Simulation summary

Compound & Symmetry & System & Functional & Remark & Result \\
\hline
inverse Heusler AlCoMn₂(110) slab & - & 8.0 Å film & GGA-PBEsol & doubtful & electron work function 4.86 eV \\
N₂NbTa & P6̄m2 & nitrogen-site oxygen (O_N), 1 in 24 & r²SCAN & - & lattice constant a 2.957 Å; unit-cell parameter c 5.624 Å; average bond length at the dopant site (6 nearest neighbors) 2.248 Å; ΔV_atom/V_atom 0.207 % \\